perovskite SrHfO<sub>3</sub> with 2 Bi substituting for Sr and 1 Sr vacancy per 8 formula units, most stable of the arrangements considered, mechanically free, symmetry Pm | r2SCAN+rVV10 (remark: not checked against measurements) | avg. bond distance for Sr 2.675 Å | minimum bond length around Sr 2.487 Å | Sr effective coordination number 8.3 | Δr<sub>max</sub>(Sr) from the ideal site 0.20 Å | avg. bond distance for Bi 2.362 Å | minimum bond length around Bi 2.269 Å
8-formula-unit SrZrO<sub>3</sub> perovskite supercell with 1 Y substituted for Zr and 1 F for O, lowest-energy configuration found, zero stress, space group P1 | r2SCAN+rVV10 (remark: not checked against measurements) | avg. bond distance for Sr 2.652 Å | minimum bond length around Sr 2.462 Å | Sr effective coordination number 7.4 | Δr<sub>max</sub>(Sr) from the ideal site 0.24 Å | avg. bond distance for Zr 2.099 Å | minimum bond length around Zr 1.957 Å